Simulation summary

DD-r2SCAN gives Sn on Si's site next to interstitial Cu in diamond cubic Si (Fd-3m) (net spin 0 μB at charge +1 and 1 μB at charge 0) (remark: such values missed their lab check) a spectral width of the emission at T = 0 K (e⁻ capture, initial q = +1) of 0.04 eV and an emission FWHM at 0 K for hole capture in charge state 0 of 0.04 eV.

DD-RSH-CAM gives substitutional W on the Ga site in GaAlSb₂ (#115) (ordered alloy) (remark: spin-orbit coupling matters here, and is left out; less sure for a partly filled d or f shell) a charge-state transition level (+1/0) referenced to the VBM of 0.59 eV, a donor ionization energy (+1/0) of 0.57 eV, an acceptor ionization energy (0/-1) of 1.02 eV and a charge-state transition level (0/-1) under the CBM of 0.14 eV.

ωB97M-V/SMD//B3LYP-D4 predicts that Si–N bond cleavage in Si(CH₃)₂(NH₂)-NHSiH₃ (a cluster model of SiCN) by H₃PO₄ together with H₃O⁺ in aqueous solution (3 extra explicit H2O, [preassociated etchant] = 1 M, associative mechanism) (remark: this method missed its lab check) has a Gibbs free energy of the reactant complex relative to the separated reactants at 25 °C of -38.2 kJ mol⁻¹, a Gibbs free energy of the first intermediate (adduct) relative to the separated reactants at 25 °C of -33.9 kJ mol⁻¹, a ΔG of TS2 vs. separated reactants (H transfer, 25 °C) of -23.4 kJ mol⁻¹, a G(INT2, adduct) − G(separated reactants) at 25 °C of -60.4 kJ mol⁻¹, a ΔG(TS3, Si–N cleavage) vs. separated reactants at 25 °C of -53.8 kJ mol⁻¹ and a G_rel of the product complex (25 °C, reference: infinitely separated reactants) of -83.4 kJ mol⁻¹.

r2SCAN on HSE06 geometries predicts that Rh on Ge's site in rutile GeO2 (P42/mnm) (charge 0, spin 1/2, about D2h symmetry, nucleus: Ge with 6 O at 1.86 to 1.91 Å, 3.45 Å from the atom with the most spin, mean of 4 alike) has a ⁷³Ge quadrupolar coupling constant of 16.4 MHz and a Voronoi spin population of the atom of -0.001 electrons.

HSE06 gives the H-W pair (Hᵢ–W_Hf) in HZO (HfZrO₄) (#7) (polar orthorhombic phase, Hf and Zr in alternate (001) planes, charge -1, spin 1, about C1 symmetry, nucleus: O with 1 W at 2.14 Å, 2 Zr at 2.14 to 2.23 Å and 1 Hf at 2.28 Å, 2.14 Å from the atom with the most spin) a ¹⁷O Fermi contact term of -5.83 MHz, a ¹⁷O dipolar hyperfine coupling T (A∥ = a_iso + 2T) of 3.00 MHz, a nuclear quadrupole coupling constant of ¹⁷O of -1.59 MHz, an EFG asymmetry parameter η of 0.89, a Voronoi spin population of the atom of 0.084 electrons and a local s-channel spin population (PAW-sphere projection) of 0.001 electrons.

HSE06 on r2SCAN geometries gives a Ga atom (bonded to 4 O; 3.88 Å from the defect) at an O vacancy (charge 0; the missing O was bonded to 3 Ga; nearest metals Ga at 1.6 Å, Ga at 1.6 Å, Ga at 2.9 Å, Zn at 3.7 Å and Ga at 3.7 Å) in amorphous GaZnO_x (Ga/Zn = 5/1) (remark: such values missed their lab check; a learned potential made the glass) a NQCC C_Q for Ga-71 of 11.7 MHz.

CCSD(T)//ωB97X-D3(BJ) predicts that the gas-phase ion-pair formation e⁻ + Mo(NtBu)F → MoF⁻ + NtBu⁺ (rearranged) + e⁻ (remark: not checked against measurements; some of this molecule's thresholds have a large triples correction; a ground state's spin is unsure) has a 0 K thermochemical limit for the reaction of 10.36 eV.

r2SCAN+rVV10 on rescaled rev-vdW-DF2 geometries gives one gallium atom incorporated on the nickel sublattice of NiAl at 4.3 Å below the aluminum-terminated (100) face (remark: the same calculation in rev-vdW-DF2 missed its lab check on pure metals; the clean slab may be magnetic; run without spin, though it may be magnetic) an E_sub (Ga from GaH₃(g) − 3/2 H₂(g), Ni to FM bulk Ni) of 0.46 eV.